First-principles data

When Be₂ZnHgS₄ (space group Pm) is calculated with PBEsol, the mean electronic relative permittivity is 6.616 and the long-wavelength refractive index (mean over directions) is 2.572. When neutral v_Fe in Mn₄FeGe₃ (space group P3̄1m) (32-atom simulation cell, with respect to the elemental phases) is calculated with PBEsol, the formation energy is 0.86 eV. When Mn₁₂Ge₂SnSi (space group Fm3̄) is calculated with r2SCAN, the magnetic moment is 2.79 μB/atom. When a (110) slab of Co₂Ni₃ (space group I4/mmm) (slab thickness = 6.9 Å) is calculated with HSE06, the work function is 4.36 eV. When Bi₃GaS₃Te₂Se (space group Pm) is calculated with r²SCAN+rVV10 (remark: doubtful), the electron effective mass is 0.43 m_e. We ran r2SCAN on a (100) slab of Sc₂Pt₂Ga (space group Immm) (slab thickness = 8.5 Å) and found that its calculated band gap is 0.00 eV. When neutral Ni_Rh (next to 8 Ni and 4 Rh) in Rh₃Ni₂ (space group I4/mmm) (supercell of 25 atoms) is calculated with HSE06, the spin polarisation near the Fermi level is -43.32 %, the net spin moment of the cell is 26.79 μB and the largest spin moment on one atom is 1.234 μB. We ran r2SCAN on Sr₁₉YAg₈Zn₄ (space group Cm) and found that its lattice constant a is 15.84 Å, its lattice constant b is 11.96 Å and its lattice constant c is 11.97 Å. We ran HSE12 on YZn₂Ga₂ (space group P4/nmm) and found that its density of states within about 0.4 eV of the Fermi level is 0.198 states/eV per atom. When HfZrMoO₆ (space group P1) is calculated with revM11, the calculated band gap is 7.52 eV. When the (010) surface of SrWO4 (space group P2/c) (17.3 Å film) is calculated with r2SCAN, the calculated band gap is 3.90 eV. When a (112̄0) slab of VWTaC₃ (space group P3m1) (slab thickness = 9.2 Å) is calculated with PBEsol, the calculated band gap is 0.00 eV. We ran HSE06 on a (101) slab of RhPt₄Al₅ (space group P4/m) (slab thickness = 8.5 Å) and found that its density of states within about 0.2 eV of the Fermi level is 0.240 states/eV per atom. We ran HSE06 on Ca₃CrN₃ (space group Cmcm) and found that its magnetic moment is 0.14 μB/atom. We ran mBEEF on a (100) slab of MoPt₃ (space group I4/mmm) (slab thickness = 5.8 Å) (remark: doubtful: it includes the strain energy of another functional's geometry) and found that its surface energy is 2.56 J/m2. We ran PBEsol+DMFT on Ta₃FeS₆ (space group P6₃22) and found that its largest lasting moment of a d shell in the paramagnet is 0.511 μB and its largest instantaneous moment of a d shell is 1.576 μB.